Simulation summary

PBEsol on HSE06 geometries predicts that the complex formed by substitutional phosphorus on the silicon site and substitutional titanium on the silicon site (P_Si–Ti_Si) in β-Si3N4 (charge -2, spin 1/2, about C1 symmetry, nucleus: Ti with 4 N at 1.93 to 1.99 Å, part of the defect and with the most spin) (remark: not checked against measurements) has an e²qQ/h of ⁴⁷Ti of -58.1 MHz.

r²SCAN on HSE06 geometries gives Ti on Hf's site next to interstitial H in HfO2 [Pca21] (charge -2, spin 1/2, about C1 symmetry, nucleus: Ti with 7 O at 2.08 to 2.47 Å, part of the defect and with the most spin) (remark: not checked against measurements; the electron may be partly the host's own) an e²qQ/h of ⁴⁷Ti of 46.3 MHz.